At the r2SCAN+rVV10 level, MgCp2 adsorbed on amorphous Al2O3 with 7.2 F per nm² (molecularly adsorbed at 0.90 per nm²) (remark: partly dissociated, with a bond stretched by over 18%; one small patch, and a learned potential made the glass; the surface is metastable, as it has a lower form; a bond of the surface opens) shows a Q_Bader(adsorbate), net of 0.15 e and a VL shift upon adsorption of -1.16 eV.

According to rev-vdW-DF2, atomic C adsorbed on Mo(321) precovered with 18.9 O per nm² (1.11 nm² cell) (remark: the surface itself rearranges; the layer rearranges into a higher form than its reference, and a lower one may exist; the layer has a lower arrangement that the search missed; may include a further rebuilding of the surface) has an adsorbate net charge from Bader charge analysis of -1.36 e, an adsorption-induced work function shift Δφ of -0.03 eV and a largest harmonic frequency of the adsorbed species of 619 cm-1.